Calculated properties

Formula  Symmetry  System  Method  DOS within ~0.4 eV of EF [states/eV per atom]
NTaV  No. 156  neutral missing vanadium atom, periodic cell with 27 atoms  r2SCAN  0.499
ordered Sn0.5Si3Ge1.5C2  No. 8  neutral missing Si atom (site 3 of 6), periodic cell with 42 atoms  r2SCAN  0.136